Calculated properties

r²SCAN predicts that hexagonal sodium phosphide (#194) has a calculated Eg of 1.0 eV. HSE06 predicts that the (010) surface of K2SrCd2O4 (C2/m) (3.7 Å film) has a calculated Eg of 2.6 eV. LDA gives SrMg4Ga2 (Cmmm) a calculated Eg of 0.0 eV. HISS+SOC predicts that the (100) surface of orthorhombic GaCsH₄ (#62) (9.9 Å slab) (remark: doubtful: the cells may differ in a second way, such as a distortion that only some of them made, so their differences needn't come from the stated change) has a calculated Eg of 6.3 eV. HSE06+D3 gives an isolated sheet of monoclinic SiTe₂ (silicon ditelluride) (#14) (2-layer-thick film) a calculated Eg of 1.9 eV. HSE06 gives trigonal CrMoW (#156) a calculated Eg of 0.0 eV. r²SCAN gives rhombohedral InTl₃Sc₄Se₈ (#166) a calculated Eg of 0.7 eV. LDA predicts that the (110) surface of MgInSnBi (P4mm) (12.2 Å film) has a calculated Eg of 0.0 eV. HSE06 predicts that the (010) surface of monoclinic In₂ZnAg₂S₅ (#8) (6.0 Å slab) has a calculated Eg of 0.8 eV. HISS gives the (101̄1) surface of trigonal Cu₂Ag₇ (#164) (9.7 Å slab) a calculated Eg of 0.0 eV. HSE06 predicts that the (100) surface of tetragonal Ga₄YSr (#119) (6.3 Å slab) has a calculated Eg of 0.0 eV. HSE12s gives the (100) surface of KLiCrO4 (I-4) (5.5 Å film) a calculated Eg of 4.9 eV. AM05 gives the (110) surface of cubic Rb3Bi (Fm-3m) (9.5 Å film) a calculated Eg of 0.0 eV. HSE06 gives the (110) surface of orthorhombic Al₅Cu (#47) (6.7 Å slab) a calculated Eg of 0.0 eV. GGA-PBEsol gives orthorhombic GaZnNO (#26) a calculated Eg of 1.2 eV. HSE12s gives Ag3Cu2Al3 (R3m) a calculated Eg of 0.0 eV.